Calculated properties

* glassy TaTiHfOx (Ta:Ti:Hf = 50:27:23): r2SCAN (remark: a learned potential made the glass) static dielectric constant ε0 23.4
* glassy HfTaSiOx (Hf:Ta:Si = 56:30:14): r2SCAN (remark: a learned potential made the glass) static dielectric constant ε0 15.9
* glassy ZrAlTaOx (Zr:Al:Ta = 47:29:24): r2SCAN (remark: a learned potential made the glass) static dielectric constant ε0 18.3
* glassy silicon titanium oxide (Si0.83Ti0.17O2): r2SCAN (remark: a learned potential made the glass) static dielectric constant ε0 4.74